Calculated properties

According to r2SCAN meta-GGA, an extra Sc atom in amorphous SiO2 (charge 0, mean over cells' lowest sites) (remark: a learned potential made the glass) has a QB(Sc) of 1.97 e and a total spin moment of the cell of 1 μB. According to r2SCAN meta-GGA, an oxygen divacancy in cubic Sc2O3 (charge state 0) (remark: leaves out electrons in basins with no nucleus) has a Bader charge on a single Sc atom at 1.5 Å from the defect centre of 1.56 e, an average Bader charge of 2 Sc atoms 2.8 Å from the defect center (lower-valued of 2 types at that distance) of 1.81 e, a q_Bader(Sc) at 2.8 Å from the defect centre (mean of 2 atoms, higher-valued of 2 distinct sets there) of 1.89 e, a Bader charge on a single O atom at 3.0 Å from the defect centre of -1.39 e, an average Bader charge of 2 O atoms 3.2 Å from the defect center of -1.40 e and an average Bader charge of 2 O atoms 3.3 Å from the defect center of -1.40 e. At the r2SCAN+rVV10 level, Sc on free-standing 1L h-BN with an H-passivated single-ring hexavacancy, one H on each of its 6 edge atoms (relaxed adsorption geometry) shows a QB(Sc) of 0.81 e, a Hirshfeld atomic spin moment, Sc of 0.97 μB, a total spin moment of the cell of 1 μB, a distance of closest approach between Sc and H atoms of 2.06 Å, a distance of closest approach between Sc and N atoms of 2.29 Å and a distance of closest approach between Sc and B atoms of 2.38 Å.